Simulation summary

Calculations on O at a vacancy of Ru near Ru on Al's site in Ru2Al3 [I4/mmm] (replacing one 2a Al atom) with r2SCAN + defect scattering theory (remark: not checked against measurements) yield a Δρ0,avg/c in the dilute limit of 85.4 μΩ cm per at.%, a dilute-limit defect resistivity per at.% for current along a of 60.0 μΩ cm per at.% and an out-of-plane (c-axis) residual resistivity per at.%, dilute limit of 136 μΩ cm per at.%. Calculations on the vacancy-oxygen pair (v_Li–Oᵢ) in LiAl₃ [Pm3̄m, no. 221] with PBEsol + defect scattering theory (remark: not checked against measurements; probably only metastable against splitting into two defects) yield a residual resistivity increase per at.% of defects, dilute limit of 7.36 μΩ cm per at.%. Calculations on O at a vacancy of W near W on Si's site in W₅Si₃ [I4/mcm, no. 140] (replacing one 8h Si atom) with LAK + defect scattering theory (remark: not checked against measurements; spin-orbit coupling would change it) yield a Δρ0,avg/c in the dilute limit of 98.6 μΩ cm per at.%. Calculations on F at a vacancy of Ni near Ni on Al's site in Al₃Ni₂ [P3̄m1, no. 164] (replacing one 2d Al atom) with PBEsol + defect scattering theory (remark: not checked against measurements; another form has nearly the same energy) yield a Δρ0,avg/c in the dilute limit of 35.0 μΩ cm per at.%. Calculations on one added atom of molybdenum in Mo₃Si [Pm3̄n, no. 223] (having taken the site of one Si, which it pushed off) with LAK + defect scattering theory (remark: not checked against measurements; less reliable, as a host atom has left its site) yield a residual resistivity increase per at.% of defects, dilute limit of 48.4 μΩ cm per at.%. Calculations on the vacancy-carbon pair (v_Al–Cᵢ) in ZrAl₃ [I4/mmm, no. 139] (vacancy on the 4c Al site, D023 structure) with PBEsol + defect scattering theory (remark: not checked against measurements) yield a Δρ0,avg/c in the dilute limit of 19.3 μΩ cm per at.%. With PBEsol + defect scattering theory, we obtain for the vacancy-niobium pair (v_Co–Nbᵢ) in CoSi₂ [Fm3̄m, no. 225] (in a hole beside the vacant site) (remark: not checked against measurements) a residual resistivity increase per at.% of defects, dilute limit of 20.0 μΩ cm per at.%. Calculations on the vacancy-fluorine pair (v_Cu–Fᵢ) in Al₂Cu [I4/mcm, no. 140] (in a hole beside the vacant site) with PBEsol + defect scattering theory (remark: not checked against measurements; another form has nearly the same energy) yield a Δρ0,avg/c in the dilute limit of 7.07 μΩ cm per at.%. Calculations on the vacancy-carbon pair (v_Zr–Cᵢ) in AlZr₃ [Pm3̄m, no. 221] with PBEsol + defect scattering theory (remark: not checked against measurements; probably only metastable against splitting into two defects) yield a residual resistivity increase per at.% of defects, dilute limit of 49.7 μΩ cm per at.%. Calculations on Cl at a vacancy of Nb near Nb on Al's site in Nb3Al [Pm-3n] with RPBE + defect scattering theory (remark: not checked against measurements; the lattice has imaginary phonons in one or more functionals; may not be converged with the cell's size; may depend on the cell's size) yield a residual resistivity increase per at.% of defects, dilute limit of 54.3 μΩ cm per at.%. With PBEsol + defect scattering theory, we obtain for the vacancy-nitrogen pair (v_La–Nᵢ) in LaSi₂ [I4₁/amd, no. 141] (remark: not checked against measurements) a Δρ0,avg/c in the dilute limit of 26.6 μΩ cm per at.%. With PBEsol + defect scattering theory, we obtain for interstitial N next to a vacancy of Al in Pt2Al3 [P-3m1] (vacancy on the 1a Al site) (remark: not checked against measurements; only metastable, as the same atoms are lower as a pair) a Δρ0,avg/c in the dilute limit of 50.3 μΩ cm per at.%.